{"compound": "Si-I", "system": "Cr_Si defect, charge -1, spin 3/2, about C3v symmetry, nucleus: Si with 4 Si at 2.36 Å, 3.84 Å from the atom with the most spin, mean of 6 alike", "method": "HSE06", "remark": "the isotropic part lacks core polarization", "²⁹Si principal hyperfine coupling constant (smallest in magnitude) [MHz]": -4.09, "²⁹Si A-tensor principal component of second-largest magnitude [MHz]": -4.19, "²⁹Si HF tensor principal value A_ii (largest in magnitude) [MHz]": -4.79}
{"compound": "single Cu adatom at a B-type step on Cu(111) with Ti in every other edge site", "method": "PBEsol", "remark": "the same calculation in r2SCAN+rVV10 missed its lab check on metal adatoms; the added element's arrangement is assumed", "adatom binding energy at the foot of the step, relative to the free atom (negative if bound) [eV]": -3.851}
{"compound": "SiCl4 adsorbed on a β-Si3N4(10-10) surface terminated with 4.5 NH2 nm⁻² and 4.5 NH nm⁻²", "system": "non-dissociative adsorption, θ = 0.76 nm⁻²", "method": "RPA+rSE@PBEsol//r2SCAN+rVV10", "remark": "not checked against measurements", "adsorption energy (negative if bound) [eV]": -0.77}
{"compound": "wurtzite-type GaN with beryllium substituted on 25% and tin on 25% of the cation sites", "system": "σ = 0, single SQS configuration, Ga24Be12Sn12N48", "method": "r2SCAN", "remark": "the same calculation in r2SCAN+rVV10 missed its lab check", "high-frequency relative permittivity ε_∞ perpendicular to c": 5.89, "extraordinary component of the high-frequency dielectric tensor, E ∥ c": 6.05}
{"compound": "the gas-phase reaction AlEt3(NMe3) → AlEt3 + NMe3", "method": "ωB97M(2)//PBE0-D3(BJ)", "remark": "this method missed its lab check", "bond dissociation enthalpy at 298 K [kJ/mol]": 115.3}
{"compound": "fourth intermediate in the aqueous cleavage of the Si-N bond of Si(NH2)F2-NHSiH3 (a cluster model of silicon nitride) by HF with H3O⁺", "system": "3 further explicit waters, etchant at 1 mol/L, its parts already together, associative path; at this point: adduct", "method": "ωB97M-V/SMD//B3LYP-D4", "Wiberg bond index of the Si–N bond to the leaving group": 0.46, "IAO atomic charge at the Si centre [e]": 1.92, "IAO atomic charge on the departing N atom [e]": -0.93, "Si-O Wiberg bond order (new bond)": 0.55}
{"compound": "gaseous GaBr2I⁺", "system": "doublet, cation of: dibromoiodogallium", "method": "ωB97X-D3(BJ)", "mode 1 harmonic frequency (6 modes sorted low to high) [cm^-1]": 58, "mode 2 harmonic frequency (6 modes sorted low to high) [cm^-1]": 88, "mode 3 harmonic frequency (6 modes sorted low to high) [cm^-1]": 92, "mode 4 harmonic frequency (6 modes sorted low to high) [cm^-1]": 190, "mode 5 harmonic frequency (6 modes sorted low to high) [cm^-1]": 261, "mode 6 harmonic frequency (6 modes sorted low to high) [cm^-1]": 428}
{"compound": "Mg single atom on a free-standing 1H-TaS2 monolayer with a single O-for-S substitution in the top S layer", "system": "adsorption minimum, atom coming from beneath the sheet", "method": "rev-vdW-DF2", "Q_B(Mg) [e]": 1.60, "Hirshfeld spin moment of Mg [μB]": 0.00, "total magnetization [μB]": 0, "minimum Mg–S distance [Å]": 2.35}